## Ti-site co-substituted SrTiO3 perovskite (1 Mg + 1 W, 4-f.u. cell), lowest-energy configuration found, relaxed to zero stress, space group P-1
r2SCAN+rVV10 results
remark: not checked against measurements; its symmetry isn't settled
mean bond distance around W: 1.912 Å
shortest W bond length: 1.896 Å
W effective coordination number: 6
maximum tungsten offset with respect to its site in the ideal structure: 0.00 Å
maximum oxygen offset with respect to its site in the ideal structure: 0.31 Å

## gaseous NiOI⁺, singlet, rearranged, cation of: iodooxonickel
ωB97X-D3(BJ) results
remark: lacks the spin-orbit correction
q_Hirshfeld(Ni): 0.67 e
q_Hirshfeld(O): -0.20 e
q_Hirshfeld(I): 0.54 e

## Mn adatom on suspended graphene with a double vacancy in which 4 of the edge carbons are substituted by N, relaxed adsorbed position, 70 atoms per periodic cell of the sheet
r2SCAN+rVV10 results
electron work function at the surface on the atom's side: 4.08 eV

## amorphous organosilicate dielectric (SiCOH) with a CH2 bridge fraction of 0.25 (model composition Si32C16O48H32), one Xe atom, site of lowest insertion energy in one supercell, nearest atom of the unperturbed glass 2.97 Å from its center, tightest contact Xe–H 3.07 Å, thermal motion neglected
r2SCAN+rVV10 results
remark: the glass is a bond-switching model
Xe Bader charge: 0.02 e
greatest distance moved by any atom of the glass: 0.15 Å
distortion energy of the glass matrix: 0.01 eV

## N-adatom 2×2 surface of GaN(0001), covered with H, neutral Sn atom on Ga's site, 1.05 nm² supercell
RPBE//r2SCAN+rVV10 results
remark: r2SCAN+rVV10 missed its lab check; the polar slab has an unscreened field
segregation energy from the fifth atomic layer to the top atomic layer (a covered site) (negative if favourable): -0.39 eV
segregation energy from the fifth atomic layer to the top atomic layer (a site that bears an adatom) (negative if favourable): -1.30 eV

## one N atom replacing one O atom in amorphous In-Ga-Zn oxide (In:Ga:Zn atomic ratio 5:1:3), site-averaged
HISS results
remark: a learned potential made the glass; not checked against measurements, and a related check on crystals missed; the sites that gave a value needn't be typical
reaction energy for filling the oxygen vacancy with ½N2 (charge state 0 → -1, Fermi level at the CBM, negative if favorable): 0.15 eV
reaction energy for filling the oxygen vacancy with ½N2 (charge state +2 → -1, Fermi level at the CBM, negative if favorable): -0.01 eV

## the reaction Ru(acac)* → Ru(CH3C(O)CHC(CH2)O)* + H* on Ru(10-15), acac: acetylacetonate
RPBE//rev-vdW-DF2 results
remark: this method puts whole depositions too far uphill
reaction energy E_rxn, non-interacting separate adsorbates: -0.52 eV

## cyclo[C(CH2)CCHCHCH]* → cyclo[C(CH2)CCCHCH]* + H* on the Sc/Si-terminated ScSi(010) surface (axes c < a < b)
rev-vdW-DF2 results
remark: not checked against measurements
reaction energy E_rxn, non-interacting separate adsorbates: 0.16 eV

## In-P bond oxidation in an aqueous medium with H2O2 as the oxidizing agent (InP represented by an InCl2(H2O)-PH2 cluster), reactants plus 3 explicit H2O, etchant conc. 1 M, multistep oxidative route
B3LYP-D4/C-PCM results
remark: this method missed its lab check; the metal has fewer neighbors than in many solids, so may react far more easily than its film; the metal may hold too few waters; ωB97M-V's barriers on metals are below measured ones
rise in G at 25 °C evaluated between the same two points as the ωB97M-V barrier: 93.0 kJ/mol

## zinc blende GeSi, W-on-Si substitution, chemically ordered model, uncharged defect, 2 unpaired e⁻
r2SCAN + T-matrix and Boltzmann transport results
remark: this method missed its lab check; leaves out scattering by the defect's spin or reorientation; the real, disordered material conducts heat much less well
lattice thermal conductivity (LTC) with 1 × 10^17 defects/cm^3 at room temperature: 126 W m-1 K-1
lattice thermal conductivity (LTC) with 1 × 10^18 defects/cm^3 at room temperature: 114 W m-1 K-1
lattice heat conductivity for 1 × 10¹⁹ defects per cubic centimeter at room temperature: 78.9 W m-1 K-1
lattice heat conductivity for 1 × 10²⁰ defects per cubic centimetre at room temperature: 36.0 W m-1 K-1
phonon thermal conductivity at room temperature and a defect density of 1 × 10²¹ cm⁻³: 12.2 W m-1 K-1

## isolated Mg atom on unsupported graphene with a carbon divacancy
r2SCAN+rVV10 results
remark: not checked against measurements; a trap on the path costs more to leave; leaving the opening costs more
cross-layer diffusion barrier starting at the landing site: 0.14 eV

## Al2O3 (amorphous, 7.2 surface F per nm²), N atom (bonded to 2 C and Si; one of 2 alike) of intact adsorbed SiH(NMe2)3, 0.90 nm⁻² coverage
r2SCAN ΔSCF on r2SCAN+rVV10 geometries results
remark: its lab check passed, but had no case like this; one small patch, and a learned potential made the glass; the surface is metastable, as it has a lower form
N 1s XPS peak position on a binding-energy scale zeroed at the adsorbate-free surface's vacuum level and calibrated with one measured line: 404.99 eV

## wurtzite AlN, O-vacancy pair (O_N–V_N), charge -1, spin 1/2, about Cs symmetry, nucleus: Al with 4 N at 1.88 to 1.91 Å, 3.44 Å from the atom with the most spin, mean of 2 alike
r2SCAN on HSE06 geometries results
Voronoi atomic spin population ρ: 0.006 electrons

## MgO (Fm-3m), P on O's site, in its lowest form at each charge
DD-r2SCAN results
remark: not checked against measurements
relaxation volume ΔV_rel of the +1 charge state, Fermi energy at the valence band edge: 18.5 Å3
relaxation volume in charge state +1 with the Fermi level at the conduction band minimum: 28.9 Å3

## an O vacancy near the interface of amorphous Al2O3 on bixbyite In2O3(001), 0.0 Å into the bixbyite In2O3 from interface 1, total charge 0, reaction: the O vacancy + H2 → 2 H on its cations
RPBE + transition-state theory with a kT/h prefactor results
remark: one path at one site in one model; not checked against measurements
log10 of the ZPE-corrected forward rate constant in s⁻¹ at 125 °C: 2.5
log10 of the ZPE-corrected forward rate constant in s⁻¹ at 400 °C: 7.0
zero-point-corrected log10 of the reverse reaction rate in s⁻¹ at 125 °C: 4.4
zero-point-corrected log10 of the reverse reaction rate in s⁻¹ at 400 °C: 8.1

## InGaZnO4 (amorphous), Zn atom (bonded to 4 O; 3.97 Å from the defect) at an O vacancy (charge 0; the missing O was bonded to 1 In, 1 Ga and 1 Zn; nearest metals In at 1.4 Å, Ga at 1.6 Å, Zn at 2.3 Å, Zn at 2.8 Å and Zn at 3.0 Å)
r2SCAN meta-GGA results
remark: such values missed their lab check; a learned potential made the glass
⁶⁷Zn quadrupolar coupling constant C_Q: -26.7 MHz
asymmetry parameter of the nuclear quadrupole interaction: 0.69

## bond scission of adsorbed HCHO that gives HCO* and H* on rhodium (111)
harmonic transition-state theory on RPBE//rev-vdW-DF2 results
base-10 logarithm of the forward reaction rate constant in s⁻¹ at 200 °C: 13.0
base-10 logarithm of the forward reaction rate constant in s⁻¹ at 300 °C: 13.0
base-10 logarithm of the forward reaction rate constant in s⁻¹ at 400 °C: 13.1
300 °C reverse rate constant per site at unit coverages, log10(k/s⁻¹): 7.3
log10 of the reaction probability per incident gas molecule at 300 °C: -1.9

## monoclinic HfO2 (P21/c), interstitial Co, charge +2, spin 1/2, about Ci symmetry, nucleus: Hf with 7 O at 2.02 to 2.27 Å, 3.29 Å from the atom with the most spin, mean of 2 alike
HSE06 hybrid DFT results
remark: hardly checked against measurements for such a metal; the isotropic part lacks core polarization
principal component of A(¹⁷⁷Hf) with the smallest absolute value: 1.83 MHz
¹⁷⁷Hf principal hyperfine coupling constant (middle by magnitude): 1.91 MHz
hafnium-177 hyperfine interaction tensor eigenvalue farthest from zero: 2.35 MHz

## bare Mo(110), reaction [C4H9S]* + TaCl5 → Cl* + [C4H9S]TaCl4* at a full inhibitor layer of butanethiol (bound by BuSH → C4H9S* + ½ H2; 5.9 per nm²), less one molecule per cell,, 1.54 nm² cell
optB88-vdW//r2SCAN+rVV10 results
remark: not checked against measurements; the top may be a constrained point on the way into the layer
transition-state energy relative to the separated reactants: 0.58 eV

## the gas-phase ion-pair formation e⁻ + InH2(iPr) → InH2⁻ + iPr⁺ + e⁻
PBE0-D3(BJ)//ωB97X-D3(BJ) results
remark: not checked against measurements
0 K thermochemical threshold energy: 8.21 eV

## 3C-SiC, N-vacancy pair (N_C–V_Si), 3C polytype, charge 0, spin 3/2, about C3v symmetry, nucleus: Si with 4 C at 1.84 to 1.90 Å, 1.84 Å from the atom with the most spin, mean of 3 alike
r2SCAN on HSE06 geometries results
remark: a state with opposed spins is lower; not HSE06's ground state; the isotropic part lacks core polarization
isotropic part of the ²⁹Si hyperfine tensor: 11.1 MHz
axial spin-dipolar term b of the ²⁹Si A-tensor (A∥ = a_iso + 2b): 0.12 MHz

## Si(111) with every top Si atom bearing a single H, etch step (*Si)SiH(OH)2 → *SiH + Si(OH)2(g) (Si(OH)2 leaving), 1.15 nm² supercell
transition-state theory on ωB97M-V//r2SCAN+rVV10 results
remark: r2SCAN+rVV10 missed its lab check on barriers
log10 of the barrier-crossing rate constant in s⁻¹ at 25 °C: -24.2
log10 of the barrier-crossing rate constant in s⁻¹ at 250 °C: -8.3
log10 of the barrier-crossing rate constant in s⁻¹ at 600 °C: 0.2

## Rh3Te8 (R-3), geometry optimized at the r²SCAN level
PBEsol + Boltzmann transport with a constant relaxation time results
remark: the same calculation in r2SCAN missed its lab check on Hall coefficients for a constant mean free path; without dispersion, so weakly bound layers or chains may lie too far apart; so anisotropic that a polycrystal's value can lie far from the mean
ordinary low-field Hall coefficient R_H for B ∥ a at 295 K (negative for electrons): -12.5 ×10⁻¹⁰ m³/C
low-field ordinary Hall coeff. (295 K, B ∥ c, n-type negative): -15.1 ×10⁻¹⁰ m³/C
direction-averaged ordinary low-field Hall coefficient R_H at 295 K (negative for electrons): -13.4 ×10⁻¹⁰ m³/C

## dysprosium- and fluorine-doped TiO2 anatase (1 Dy in place of titanium and 1 F in place of oxygen in 8 formula units), relaxed to zero stress, lowest-energy configuration sampled
r2SCAN+rVV10 results
remark: this method missed its lab check; the anatase cell is probably only metastable; these methods wrongly put other TiO2 phases below rutile
total energy referenced to the rutile polymorph: -29.7 meV per formula unit